DFT results

Task: estimate the HSE03 result for a substitutional iodine impurity at the sulfur site (I_S) in trigonal Al4TeSe2S (space group P3m1) (substituted fraction x = 1/4).
Answer: calculated gap between filled and empty levels 0.000 eV